First-principles data

| formula | symmetry | case | functional | remark | result | measured |
|---|---|---|---|---|---|---|
| Zr2PtSi2 | Immm | - | SevenNet-0 (machine-learned potential) | - | ΔHf -1.0 eV atom⁻¹ | - |
| Hf1 S3 Se5 V3 | P3m1, trigonal | - | r2SCAN+SOC | - | total magnetic moment per atom 0.3 Bohr magnetons per atom | - |
| Ni4Zn3Al | I4/mmm | - | HSE06 | - | cell volume per atom 12 Å^3/atom | - |
| tantalum tungsten molybdenum silicide (TaW2MoSi8) | Cmmm, orthorhombic | - | PBEsol | - | cell volume per atom 14 Å^3/atom | - |
| chalcopyrite AgGaTe2 | - | -2.25% uniaxial deformation along [110], cell otherwise fixed | evGW@r2SCAN | - | computed minimum vertical band gap 1.406 eV | unstrained AgGaTe2 (chalcopyrite, I-42d): band gap = 1.31 eV (300 K, direct) |
| thallium indium sulfide (TlInS) | P3m1, trigonal | - | PBEsol | doubtful | density of electronic states g(E) within roughly 0.4 eV on either side of the Fermi level 0.268 states/eV per atom | - |
| As1 Sc1 Te1 Y1 | R3m, rhombohedral | - | AM05 | - | computed Eg 0.0 eV | - |
| Hg1 Mg2 Se3 Te1 Zn1 | Pmm2, orthorhombic | - | mBEEF | - | directionally averaged hole effective mass (harmonic mean) 0.348 m_0; excess enthalpy over a mechanical mixture of Pmm2 Mg2HgZnTe4 and Pmm2 Mg2HgZnSe4 19.46 meV/atom | - |